Calculated properties

1. Nb4NiSi (P4/mcc): r2SCAN nearest neighbours (Ni–Ni) 2.47 Å, nearest neighbours (Si–Si) 2.47 Å, nearest neighbours (Nb–Ni) 2.61 Å
2. GdRuO4 (C2/c): r2SCAN nearest neighbours (Ru–O) 1.85 Å, nearest neighbours (Gd–O) 2.27 Å
3. BaTm2NiO5 (Pnma): r2SCAN+U nearest neighbours (Ni–O) 1.99 Å, nearest neighbours (Tm–O) 2.26 Å, nearest neighbours (Ba–O) 2.66 Å
4. Mg2AgAl3 (P63/mmc): r2SCAN nearest neighbours (Al–Al) 2.63 Å, nearest neighbours (Ag–Al) 2.68 Å, nearest neighbours (Mg–Al) 3.10 Å
5. TaVNi14 (P4/mmm): r2SCAN nearest neighbours (Ni–Ni) 2.45 Å, nearest neighbours (V–Ni) 2.50 Å, nearest neighbours (Ta–Ni) 2.51 Å
6. BaNiSi (Pnma): r2SCAN nearest neighbours (Ni–Si) 2.23 Å, nearest neighbours (Ba–Ni) 3.17 Å
7. La7Fe2Zn (P4/mbm): r2SCAN nearest neighbours (La–Fe) 2.95 Å, nearest neighbours (La–Zn) 3.32 Å
8. CrAsO4 (I41md): r2SCAN+U nearest neighbours (As–O) 1.77 Å, nearest neighbours (Cr–O) 1.93 Å
9. Ti2CrPd9 (P4/mmm): r2SCAN nearest neighbours (Ti–Pd) 2.69 Å, nearest neighbours (Pd–Pd) 2.74 Å, nearest neighbours (Cr–Pd) 2.76 Å
10. La2Pt4AgAl3 (P-4m2): r2SCAN nearest neighbours (Pt–Al) 2.49 Å, nearest neighbours (Pt–Ag) 2.72 Å, nearest neighbours (La–Pt) 3.17 Å
11. MgS (Pmmn): r2SCAN nearest neighbours (Mg–S) 2.44 Å
12. C20H12O5W (P-1): r2SCAN+rVV10 nearest neighbours (H–C) 1.08 Å, nearest neighbours (C–O) 1.15 Å, nearest neighbours (C–C) 1.25 Å, nearest neighbours (W–C) 1.98 Å
13. La2AlP3 (C2/c): r2SCAN nearest neighbours (Al–P) 2.29 Å, nearest neighbours (La–P) 2.91 Å
14. Y8PdCu2 (C2/m): r2SCAN nearest neighbours (Y–Cu) 2.73 Å, nearest neighbours (Y–Pd) 2.97 Å
15. Sc5RuPd4 (P4/mmm): r2SCAN nearest neighbours (Sc–Ru) 2.76 Å, nearest neighbours (Sc–Pd) 2.83 Å
16. Pu7PBr12 (R-3): r2SCAN+U nearest neighbours (Pu–P) 2.85 Å, nearest neighbours (Pu–Br) 2.98 Å
17. Y5Ru (P4/mmm): r2SCAN nearest neighbours (Y–Ru) 2.96 Å, nearest neighbours (Y–Y) 3.23 Å
18. BaAg(SO4)2 (P-1): r2SCAN nearest neighbours (S–O) 1.46 Å, nearest neighbours (Ag–O) 2.19 Å, nearest neighbours (Ba–O) 2.88 Å
19. Mg5Ag5Zn2 (R-3m): r2SCAN nearest neighbours (Ag–Zn) 2.61 Å, nearest neighbours (Mg–Ag) 2.75 Å
20. TlAgUSe4 (P-1): r2SCAN+rVV10 nearest neighbours (Ag–Se) 2.51 Å, nearest neighbours (Se–Se) 2.57 Å, nearest neighbours (U–Se) 2.74 Å, nearest neighbours (Tl–Se) 3.13 Å
21. C16H15NO3 (P-1): r2SCAN+rVV10 nearest neighbours (C–H) 1.08 Å, nearest neighbours (C–C) 1.34 Å, nearest neighbours (C–O) 1.37 Å, nearest neighbours (C–N) 1.47 Å
22. Rb2BaCeS4 (Imma): r2SCAN+rVV10 nearest neighbours (Ce–S) 2.70 Å, nearest neighbours (Ba–S) 3.11 Å, nearest neighbours (Rb–S) 3.23 Å
23. Mn3Pd7 (C2/m): r2SCAN nearest neighbours (Mn–Pd) 2.68 Å
24. Li3Mn3TiO8 (P-1): r2SCAN+U nearest neighbours (Mn–O) 1.92 Å, nearest neighbours (Ti–O) 1.92 Å, nearest neighbours (Li–O) 2.16 Å